Calculated properties

When Mg(EtCp)2 adsorbed on α-cristobalite SiO2(101) with 4.9 single silanols per nm² (coverage 0.61 per nm², intact) is calculated with HSE06-D3//r2SCAN+rVV10 (remark: the same calculation in r2SCAN+rVV10 missed its lab check), the adsorbate binding energy Eb (more negative = stronger binding) is -0.99 eV.

We ran vdW-DF2 on NH3 adsorbed on the bare (111) facet of Pt (coverage 0.94 per nm², intact) (remark: the same calculation in r2SCAN+rVV10 missed its lab check) and found that its adsorbate binding energy Eb (more negative = stronger binding) is -0.87 eV.

When EtSH adsorbed on fluorinated β-Ga2O3(010), with 2.9 terminal F and 8.7 bridging F per nm² (coverage 0.73 per nm², intact) is calculated with r2SCAN+rVV10 (remark: not checked against measurements; the surface is metastable, as it has a lower form; a bond of the surface opens), the adsorbate binding energy Eb (more negative = stronger binding) is -1.71 eV.

When adsorbed HfF4 on clean Cu2O(111) (coverage 0.81 per nm², intact) is calculated with RPBE-D3//r2SCAN+rVV10 (remark: not checked against measurements; distant slab atoms move, so it may depend on the cell's size; the surface is metastable, as it has a lower form), the adsorbate binding energy Eb (more negative = stronger binding) is -1.61 eV.

We ran RPBE-D3//r2SCAN+rVV10 on InMe3 adsorbed on β-Si3N4(0001) with 6.0 NH2 and 6.0 NH per nm² (coverage 0.67 per nm², intact) (remark: not checked against measurements) and found that its adsorbate binding energy Eb (more negative = stronger binding) is -0.97 eV.

We ran optB88-vdW//rev-vdW-DF2 on SiH3I adsorbed on Si-terminated MnP-type RhSi(011) (axes b < a < c) (remark: the same calculation in rev-vdW-DF2 missed its lab check; a pose with a barely broken bond is lower; some starts fell apart, so it may be short-lived) and found that its adsorption energy ΔE_ads (exothermic negative) is -0.71 eV and its formation energy taking SiH4(g), HI(g) and H2(g) as reference states is -1.38 eV.

When atomic N adsorbed on fluorinated bixbyite Y2O3(111), with 3.1 bridging F per nm² (coverage 0.52 per nm²) is calculated with RPBE-D3//r2SCAN+rVV10 (remark: not checked against measurements; a bond of the surface opens), the adsorbate binding energy Eb (more negative = stronger binding) is -1.90 eV and the binding energy relative to ½ N2 (negative = more stable than ½ N2) is 3.16 eV.

We ran RPBE//rev-vdW-DF2 on Ru(PhEt)(chd) adsorbed on Ru(10-11) (PhEt: ethylbenzene, chd: 1,3-cyclohexadiene) (remark: the same calculation in rev-vdW-DF2 missed its lab check) and found that its adsorption energy ΔE_ads (exothermic negative) is -0.05 eV and its reaction energy of formation from solid ruthenium, gaseous CH4 and gaseous H2 is 16.82 eV.

When CH4 adsorbate on a clean bixbyite In2O3(111) slab (coverage 0.56 per nm², intact) is calculated with ωB97M-V//r2SCAN+rVV10, the adsorbate binding energy Eb (more negative = stronger binding) is -0.32 eV.

When NH3(ads) on NH-precovered Mo(110) with a NH areal density of 12.5 × 10^14 cm⁻² (1.12 nm² cell) is calculated with optB88-vdW//rev-vdW-DF2 (remark: the same calculation in rev-vdW-DF2 missed its lab check on clean surfaces), the adsorption energy ΔE_ads (exothermic negative) is -0.57 eV and the adsorption energy relative to that on the clean surface (positive = destabilized) is 0.54 eV.

When Al(CH3)F2 adsorbate on Al3Ti(110), Al-terminated is calculated with rev-vdW-DF2 (remark: this method missed its lab check), the adsorption energy ΔE_ads (exothermic negative) is -1.85 eV and the ΔE_form (ref. Al(s), CH4(g), HF(g), H2(g)) is -3.90 eV.

We ran HSE06-D3//r2SCAN+rVV10 on Mo(CO)6 adsorbate on hexagonal La2O3(0001) bearing 10.0 OH per nm² from hydroxylation (coverage 0.83 per nm², intact) (remark: not checked against measurements; one of several forms of this termination; the surface is metastable, as it has a lower form; a bond of the surface opens) and found that its adsorbate binding energy Eb (more negative = stronger binding) is -1.58 eV.

We ran r2SCAN+rVV10 on O2 adsorption on diamond(100)-(2 × 1) with both dimer atoms each bearing one H (coverage 0.99 per nm², intact) (remark: not checked against measurements) and found that its adsorbate binding energy Eb (more negative = stronger binding) is -0.11 eV.

When adsorbed AlH(CH3)2 on Al/Ir-terminated IrAl(110) is calculated with RPBE//rev-vdW-DF2 (remark: the same calculation in rev-vdW-DF2 missed its lab check; a bond is so stretched that an adsorbate may be little more than its pieces), the adsorption energy ΔE_ads (exothermic negative) is -2.13 eV and the reaction energy of formation from solid aluminum, gaseous CH4 and gaseous H2 is -0.32 eV.

We ran ωB97M-V//r2SCAN+rVV10 on HNEt2 adsorbed on bare α-Al2O3(0001) (coverage 0.73 per nm², intact) and found that its adsorbate binding energy Eb (more negative = stronger binding) is -2.34 eV.

When AlMe3 adsorbed on AlN(0001), with OH on three in four of the top Al atoms and H2O on the rest (coverage 1.00 per nm², intact) is calculated with rev-vdW-DF2//r2SCAN+rVV10 (remark: not checked against measurements; the slab has an unscreened polarization field; counts from the monomer, though the vapour can be largely dimers; the surface is metastable, as it has a lower form), the adsorbate binding energy Eb (more negative = stronger binding) is -1.15 eV.

We ran r2SCAN+rVV10 on ZrCl4 on fluorinated wurtzite ZnO(10-10) with 11.9 F/nm² (coverage 0.75 per nm², intact) (remark: not checked against measurements; the surface is metastable, as it has a lower form; at best metastable, as a reacted form is lower in r2SCAN+rVV10; a bond of the surface opens) and found that its adsorbate binding energy Eb (more negative = stronger binding) is -2.50 eV.

When CO adsorbed on the (111) face of NiSi terminated by both nickel and silicon and already bearing 13.0 silicon adatoms per square nanometer (1.16 nm² cell) is calculated with RPBE//rev-vdW-DF2 (remark: the same calculation in rev-vdW-DF2 missed its lab check on clean surfaces), the adsorption energy ΔE_ads (exothermic negative) is 0.18 eV and the adsorption energy relative to that on the clean surface (positive = destabilized) is 0.86 eV.

We ran RPA@PBEsol//r2SCAN+rVV10 on adsorbed SiH4 on clean MgO(100) (coverage 0.71 per nm², intact) (remark: not checked against measurements) and found that its adsorbate binding energy Eb (more negative = stronger binding) is -0.16 eV.

We ran optB88-vdW//rev-vdW-DF2 on adsorbed AlH(CH3)Cl on Al/Rh-terminated RhAl(110) (remark: the same calculation in rev-vdW-DF2 missed its lab check) and found that its adsorption energy ΔE_ads (exothermic negative) is -2.57 eV and its ΔE_form (ref. Al(s), CH4(g), HCl(g), H2(g)) is -2.81 eV.

When H2O adsorbed on Si-terminated tetragonal WSi2(112) is calculated with rev-vdW-DF2 (remark: this method missed its lab check), the adsorption energy ΔE_ads (exothermic negative) is -0.45 eV.

We ran r2SCAN+rVV10//rev-vdW-DF2 on Si2H6 on Si-terminated CoSi2(111) with 6.3 preadsorbed CH2CHCH2 per nm² (1.12 nm² cell) (remark: the same calculation in rev-vdW-DF2 missed its lab check on clean surfaces; the surface itself rearranges; the search may have missed a lower arrangement of the layer) and found that its adsorption energy ΔE_ads (exothermic negative) is -0.35 eV and its adsorption energy relative to that on the clean surface (positive = destabilized) is -0.02 eV.

We ran RPA+rSE@PBEsol//r2SCAN+rVV10 on RuCp2 adsorbed on Si(111), with one H on each top Si atom (coverage 0.87 per nm², intact) (remark: not checked against measurements) and found that its adsorbate binding energy Eb (more negative = stronger binding) is -0.39 eV.

When CH3Cl(ads) on PtSi(011) (b < a < c setting) with outermost Si layer is calculated with optB88-vdW//rev-vdW-DF2 (remark: the same calculation in rev-vdW-DF2 missed its lab check), the adsorption energy ΔE_ads (exothermic negative) is -0.36 eV and the formation energy taking CH4(g), HCl(g) and H2(g) as reference states is 0.46 eV.